Compound; System; Functional; Remark; Result
a-HfO₂ slab with 6.7 surface OH per nm²; "tris(cyclopentadienyl)lanthanum adsorbed on a full inhibitor layer of butanethiol (bound by BuSH + OH* → C4H9S* + H2O; 3.3 per nm²), less one molecule per cell,, 1.19 nm² surface unit cell"; transition-state theory on optB88-vdW//r2SCAN+rVV10; "not checked against measurements; one patch of a glass that a learned potential made; with estimated vibrations"; "Arrhenius activation energy of molecular desorption (250 °C) 1.68 eV; log10 of the rate constant of molecular desorption in s⁻¹ (150 °C) -0.8; log10 of the rate constant of molecular desorption in s⁻¹ (250 °C) 3.1; log10 of the rate constant of molecular desorption in s⁻¹ (350 °C) 5.6"
(2×1)-O/W(110) with 1/2 ML of O at 3-fold sites; "reaction MoCl5 → MoCl4* + Cl* at a full inhibitor layer of butanethiol (bound by BuSH → C4H9S* + ½ H2; 5.3 per nm²), 1.70 nm² surface unit cell"; r2SCAN+rVV10; "an inhibitor lifts off the surface, over an unknown barrier; an unconfirmed saddle; includes a rearrangement of the surface; the inhibitors move aside, over an unknown barrier"; "Bader charge of the reacting W atom at the transition state 0.72 e; Bader charge of the reacting O atom at the transition state -1.08 e; Bader charge of the reacting Mo atom at the transition state 1.85 e; Bader charge of the reacting Cl atom at the transition state -0.58 e"
bare Ru(0001); "reaction [C2H5O]* + Ru(EtCp)(dmpd) → dmpd* + [C2H5O]Ru(EtCp) (Ru(EtCp)(dmpd) = (2,4-dimethylpentadienyl)(ethylcyclopentadienyl)ruthenium) at a full inhibitor layer of ethanol (bound by EtOH → C2H5O* + ½ H2; 5.7 per nm²), 1.57 nm² cell, gas at 10 Pa"; transition-state theory on optB88-vdW//r2SCAN+rVV10; "not checked against measurements; a higher saddle may lie on the way; an inhibitor lifts off the surface, over an unknown barrier; from a constrained structure, not a true saddle; with estimated vibrations"; log10 of the rate constant of the reaction from the adsorbed state in s⁻¹ (250 °C) -10.8
amorphous Si3N4 with 4.3 NH2 and 4.3 NH per nm²; "reaction N-H* + HfCl4 → N-HfCl3* + HCl at a full inhibitor layer of pinacolborane (bound by HBpin + H* → BC6H12O2* + H2; 1.7 per nm²), 1.16 nm² cell"; HSE06-D3(BJ)//r2SCAN+rVV10; "not checked against measurements; an unconfirmed saddle; its edge-sharing tetrahedra may be unusually reactive; one patch of a glass that a learned potential made; the slab has a lower form"; "transition-state energy (relative to the separated reactants) -0.61 eV; activation barrier (from the adsorbed state) 1.26 eV; shift of the transition-state energy by the inhibitor (inhibited less uninhibited surface, each at its best site) 0.88 eV"